formula & case & method & remark & thermodynamic charge-state transition energy (-1/-2) from the valence band top of In0.5Ga0.5As [eV] \\
\hline
an As dangling bond (backed by one As, one Ga and one In) with S in place of the As near the interface of Al2O3 on As-terminated In0.5Ga0.5As(001) & 0.9 Å into the In0.5Ga0.5As from interface 1, the upper As-terminated (001) face of In0.5Ga0.5As against Al2O3 & TASK & one site in one model; one charge is only metastable; includes a wider rearrangement of the stack; the same calculation in HSE06 missed its lab check & -0.17 \\